First-principles data

At the DFT-HSE06 level, Sr₂FeNbO₆ (strontium iron niobate) (C2/m) (remark: not the ground state; doubtful) shows a calculated band gap of 2.79 eV. In experiments on Sr2FeNbO6 (cubic double perovskite, Fm-3m), the band gap is 2.06 eV.
According to DFT-PBEsol, Ba₂Na₂Te₂Se (C2/m) has a calculated band gap of 1.81 eV.
According to DFT-HSE06, Mo4Se3Te5 (Cm) has a calculated band gap of 1.15 eV.
At the r2SCAN+rVV10 level, NbRu5CoAl5 (I-4m2) (at 9 GPa) shows a calculated band gap of 0.00 eV.